Calculated properties

We ran r²SCAN on the (10-14) surface of LiCuSb2Te4 (R3m) and found that its E_surf is 0.24 J/m^2.
When LaAlTeO6 (P312, No. 149) (temperature: 300) is calculated with r²SCAN, the lattice thermal conductivity along the c axis at 300 K (BTE, r2SCAN) is 7.25 W/mK.